DFT results

[ωB97X-D3(BJ)] ligand-exchange reaction Si(CH₃)₃(N(CH₃)₂) + SiH₂Cl₂ → SiCl(CH₃)₂(N(CH₃)₂) + SiH₂ClCH₃ in the gas phase: entropy of activation at 298 K with respect to the free reactants (singlet channel, 1 bar standard state) = -191.1 J/(mol K), ZPVE term in the enthalpy barrier for the singlet channel with respect to infinitely separated reactants = 9.1 kJ/mol
[ωB97X-D3(BJ)] the gas-phase abstraction Ta((CH3)3CN)(N(CH3)2)3 + H → Ta((CH3)3CN)(CH3NCH2)(N(CH3)2)2 + H2: S(TS) − S(separated reactants) at 298 K and 1 bar on the doublet spin surface = -81.3 J/(mol K), ZPE(TS) − ΣZPE(isolated reactants) for the doublet path = -6.1 kJ/mol
[ωB97X-D3(BJ)] gas-phase reaction MoCl₅ + CH₃OH → Mo(CH₃O)Cl₄ + HCl: S(TS) − S(separated reactants) at 298 K and 1 bar on the doublet spin surface = -169.2 J/(mol K), ZPE(TS) − ΣZPE(isolated reactants) for the doublet path = -8.9 kJ/mol
[ωB97X-D3(BJ)] the gas-phase protolysis TaF5 + HCl → TaClF4 + HF: entropy of activation at 298 K with respect to the free reactants (singlet channel, 1 bar standard state) = -140.4 J/(mol K), ZPVE term in the enthalpy barrier for the singlet channel with respect to infinitely separated reactants = 1.0 kJ/mol
[ωB97X-D3(BJ)] gas-phase protolysis ScCp3 + HI → ScCp2I + CpH: entropy of activation at 298 K with respect to the free reactants (singlet channel, 1 bar standard state) = -140.6 J/(mol K), ZPVE term in the enthalpy barrier for the singlet channel with respect to infinitely separated reactants = -0.5 kJ/mol
[ωB97X-D3(BJ)] insertion reaction SiF₄ + SiH₂ → SiH₂FSiF₃ in the gas phase: entropy of activation at 298 K with respect to the free reactants (singlet channel, 1 bar standard state) = -136.3 J/(mol K), ZPVE term in the enthalpy barrier for the singlet channel with respect to infinitely separated reactants = 8.0 kJ/mol
[ωB97X-D3(BJ)] gas-phase protolysis WH2Cp2 + HI → WH2CpI + CpH: entropy of activation at 298 K with respect to the free reactants (singlet channel, 1 bar standard state) = -139.8 J/(mol K), ZPVE term in the enthalpy barrier for the singlet channel with respect to infinitely separated reactants = 15.5 kJ/mol
[ωB97X-D3(BJ)] gas-phase oxidative addition Ir(MeCp) + CH3OH → IrH(CH3O)(MeCp): activation entropy ΔS‡ at 298 K and 1 bar (triplet pathway, relative to isolated reactants) = -168.6 J/(mol K), ZPE(TS) − ZPE(separated reactants) for the triplet channel = -6.9 kJ/mol
[ωB97X-D3(BJ)] gas-phase reaction Ru(tmm)(CO)2 + Si(OH)(NH2)3 → RuH(OSi(NH2)3)(tmm)(CO)2, second reactant: a molecular model of a silanol on nitride; surface modeled: silicon nitride; tmm: trimethylenemethane: entropy of activation at 298 K with respect to the free reactants (singlet channel, 1 bar standard state) = -189.8 J/(mol K), ZPVE term in the enthalpy barrier for the singlet channel with respect to infinitely separated reactants = -8.1 kJ/mol
[ωB97X-D3(BJ)] gas-phase oxidative addition Ir(EtCp) + CH3OH → IrH(CH3O)(EtCp): activation entropy ΔS‡ at 298 K and 1 bar (triplet pathway, relative to isolated reactants) = -170.6 J/(mol K), ZPE(TS) − ZPE(separated reactants) for the triplet channel = -6.9 kJ/mol
[ωB97X-D3(BJ)] gas-phase reaction HfCpCl3 + cyclo[NHSiH2NHSiH2] → Hf(cyclo[NSiH2NHSiH2])CpCl2 + HCl, second reactant: a molecular model of a silazane ring of two Si; surface modeled: silicon nitride (remark: a structure keeps a stray imaginary mode): entropy of activation at 298 K with respect to the free reactants (singlet channel, 1 bar standard state) = -181.7 J/(mol K), ZPVE term in the enthalpy barrier for the singlet channel with respect to infinitely separated reactants = -10.3 kJ/mol
[ωB97X-D3(BJ)] protolytic ligand substitution of Zn(C₂H₅)₂(g) with CH₃CH(CH₃)OH(g) that produces Zn(CH₃CH(CH₃)O)(C₂H₅)(g) and releases C₂H₆(g): entropy of activation at 298 K with respect to the free reactants (singlet channel, 1 bar standard state) = -183.7 J/(mol K), ZPVE term in the enthalpy barrier for the singlet channel with respect to infinitely separated reactants = -8.0 kJ/mol
[ωB97X-D3(BJ)] gas-phase ligand exchange between SiHCl₃ and SiH₂I₂ to form SiCl₃I and SiH₃I: entropy of activation at 298 K with respect to the free reactants (singlet channel, 1 bar standard state) = -165.3 J/(mol K), ZPVE term in the enthalpy barrier for the singlet channel with respect to infinitely separated reactants = -0.5 kJ/mol
[ωB97X-D3(BJ)] bimolecular oxidative-addition reaction between RhCl(PF₃)(g) and N₂H₄(g) producing Rh(NH₂)₂Cl(PF₃)(g): activation entropy ΔS‡ at 298 K and 1 bar (triplet pathway, relative to isolated reactants) = -159.0 J/(mol K), ZPE(TS) − ZPE(separated reactants) for the triplet channel = -4.0 kJ/mol
[ωB97X-D3(BJ)] the gas-phase ligand exchange Ir(CH2CHCH2)(CO)3 + SiH2Cl2 → IrCl(CO)3 + SiH2ClCH2CHCH2: entropy of activation at 298 K with respect to the free reactants (singlet channel, 1 bar standard state) = -182.8 J/(mol K), ZPVE term in the enthalpy barrier for the singlet channel with respect to infinitely separated reactants = 4.0 kJ/mol
[ωB97X-D3(BJ)] gas-phase ligand exchange between MoO₂I₂ and Zn(C₂H₅)₂ to form MoO₂(C₂H₅)I and Zn(C₂H₅)I: entropy of activation at 298 K with respect to the free reactants (singlet channel, 1 bar standard state) = -194.2 J/(mol K), ZPVE term in the enthalpy barrier for the singlet channel with respect to infinitely separated reactants = 2.8 kJ/mol